Calculated properties

compound	case	functional	remark	result
MoO2Cl2 adsorbed on the Mo(110) surface precovered with 10.7 × 10^14 NH/cm²	surface cell area 1.12 nm²	RPBE//rev-vdW-DF2	the same calculation in rev-vdW-DF2 missed its lab check on clean surfaces; the layer rearranges into a higher form than its reference, and a lower one may exist	E_ad (negative = bound) -0.44 eV
adsorbed ReF6 on hydroxylated alpha-Al2O3(0001), 15.3 bridging OH/nm²	undissociated, 0.73 molecules/nm²	rev-vdW-DF2//r2SCAN+rVV10	not checked against measurements; a bond of the surface opens	energy of adsorption, negative when adsorption is favorable -0.98 eV
GeH4 adsorbate on a clean TiO2(101) substrate (anatase phase)	undissociated, 0.86 molecules/nm²	RPBE-D3//r2SCAN+rVV10	not checked against measurements	energy of adsorption, negative when adsorption is favorable -0.36 eV
B(OiPr)3 adsorbed on α-cristobalite SiO2(101) with 4.9 single silanols per nm²	undissociated, 0.61 molecules/nm²	r2SCAN+rVV10	this method missed its lab check	energy of adsorption, negative when adsorption is favorable -0.98 eV